{"compound": "Ru(0001) slab with an ordered (2×2) overlayer of O adatoms in threefold hcp positions (¼ monolayer)", "system": "C atom (in C3H9Si; bonded to 3 H and Si; one of 3 alike) of reacted SiHMe3 (split into C3H9Si (on O) and H (on Ru)), coverage 0.99 × 10¹⁴ cm⁻²", "method": "r²SCAN+rVV10", "remark": "other products may be lower", "d_C-H [Å]": 1.09, "d_C-Si [Å]": 1.86, "height relative to the topmost heavy atom of the surface before adsorption [Å]": 2.5}
{"compound": "missing oxygen atom in amorphous In-Ga oxide with an In-to-Ga atomic ratio of 1:1", "system": "structure 6, 180 atoms per cell", "method": "HSE06 (relaxed in HSE06) + transition-state theory with r²SCAN prefactors", "remark": "a learned potential made the glass; not checked against measurements", "E_a(D) of the defect (q = +2, 100–400 °C) [eV]": 1.43, "base-10 logarithm of the diffusivity prefactor D_0 in cm²/s in the +2 charge state, 100–400 °C": -0.3}
{"compound": "a-InGaZnO₄ obtained at a quenching rate of 270 K ps⁻¹", "system": "Zn atom (bonded to 4 O; 3.28 Å from the defect) at an O vacancy (charge 0; the missing O was bonded to 2 In and 2 Zn; nearest metals In at 1.4 Å, Zn at 2.0 Å, Zn at 2.0 Å, Zn at 3.3 Å and Ga at 3.3 Å)", "method": "DFT (r2SCAN)", "remark": "not checked against measurements; a learned potential made the glass; the structure isn't a minimum in HSE06; includes a lasting rearrangement of the glass; with the core hole its sign may differ", "Zn 1s binding energy shift in the initial-state approximation, relative to the Zn mean in the pristine film [eV]": -0.08, "change in the atom's initial-state Zn 1s binding energy on introducing the defect [eV]": -0.07}
{"compound": "gas-phase ligand-exchange reaction RuCl₄ + SiH₃N(CH₃)₂ → Ru(N(CH₃)₂)Cl₃ + SiH₃Cl", "method": "CCSD(T)//ωB97X-D3(BJ)", "remark": "not checked against measurements; a ground state's spin is unsure", "enthalpy of reaction at 298 K [kJ mol⁻¹]": -99.3}